DFT results

crystal & symmetry & functional & result & experimental value \\
\hline
Br4 Ga2 Pb1 & #65 & DD-RSH-CAM with spin-orbit coupling & calculated lowest direct band-to-band transition energy minus band gap in DD-RSH-CAM 0.06 eV & - \\
Rh9 Ti7 & #12 & DFT-r2SCAN & cell volume per atom 15 Å^3/atom & - \\
Mg1 Sn3 Sr1 & #107 & DFT-r2SCAN & cell volume per atom 30 Å^3/atom & - \\
C4 Mo1 Ta3 & #166 & DFT-r2SCAN & mass density 12.80 g/cm³; energy above the convex hull of competing phases 132 meV atom⁻¹; atomisation energy per atom 7.92 eV atom⁻¹; N(EF) 0.50 per eV per atom & - \\
gamma-InSe & R3m & G₀W₀@r2SCAN & minimum direct gap from r²SCAN-based G₀W₀ 1.45 eV; r2SCAN-based G0W0 direct–fundamental gap difference 0.00 eV & smallest direct gap = 1.35 eV (rhombohedral) \\
C1 Hg2 N1 S1 & #12 & optB88-vdW & mass density 6.63 g/cm³ & - \\
Nb3 S4 & #176 & DFT-r2SCAN & total magnetic moment per atom 0.0 μB/atom & - \\
La1 O6 Ta1 Th1 & #190 & DFT-r2SCAN & heat of formation -3.7 eV atom⁻¹ & - \\